ωB97X-D3(BJ) run on gaseous SO2Cl2, name: sulfuryl chloride finished: center–ligand internuclear distance R(S–O) = 1.415 Å, center–ligand internuclear distance R(S–Cl) = 2.004 Å, angle Cl-S-Cl = 100 °, Cl–S–O angle = 108 °, angle O-S-O = 123 °
ωB97X-D3(BJ) run on gaseous SO2⁺, doublet, cation of: sulfur dioxide finished: center–ligand internuclear distance R(S–O) = 1.416 Å, angle O-S-O = 132 °